Computed values

half-Heusler TiNiGe (space group F-43m) by hybrid DFT (HSE06) → computed least direct gap 1.85 eV, computed band gap with spin-orbit coupling 0.86 eV
Zn2OH(OH) (space group Pmn21) by r2SCANh → volume 10.7 Å³ per atom
HfSnO3 (space group R-3) by DFT (r2SCAN) → density 6.36 g/cm³, energy above competing phases 119 meV/atom, cohesive energy 6.35 eV/atom
CsSc9Te12 (space group P-31m) by r2SCAN+rVV10 → shear modulus 13 GPa, Young's modulus 33 GPa
BPH (space group Cm) by hybrid DFT (HSE06) → computed band gap 2.94 eV
W5ReSi (space group P4/nmm) by DFT (r2SCAN) → shear modulus 165 GPa, Young's modulus 421 GPa
CsTa9Te16 (space group P-3m1) by r2SCAN+rVV10 → largest atomic moment 0.96 μB, magnetisation 0.00 T, size of the spin polarisation at Fermi level 0.00 %, lead of parallel spins over the best other order -33 meV per magnetic atom
ScSnS2Br (space group Pnma) by hybrid DFT (HSE06) → computed band gap 1.75 eV
AuTlSb (space group Pna21) by r2SCAN+rVV10 → density 11.05 g/cm³, energy above competing phases -23 meV/atom, cohesive energy 3.08 eV/atom, states at Fermi level 0.18 per eV per atom
MgBe4Se2S3 (space group P3m1) by r2SCAN+rVV10 → energy of formation -1.12 eV per atom
Pt2B (space group P-3m1) by vdW-DF-cx → density 16.99 g/cm³, energy above competing phases 91 meV/atom, states at Fermi level 0.32 per eV per atom
Be3B2N4 (space group P63mc) by DD-RSH-CAM → computed excess of the least direct gap over the band gap by DD-RSH-CAM 1.75 eV